Calculated properties

With HSE06 on r²SCAN geometries, we obtain for the Si primary knock-on atom (PKA) in Si (space group Fd-3m, no. 227) (single 24.8 eV recoil along [0.29 0 -1] in a 144-atom cell at 0 K, 4-fold Si coordination, launched 44° from the vector to a bonded neighbour, initial line of flight passing 1.4 Å from the Si atom 4.3 Å ahead) (remark: not checked against measurements) a highest potential energy of any trajectory frame, referenced to the ideal crystal of 20.46 eV.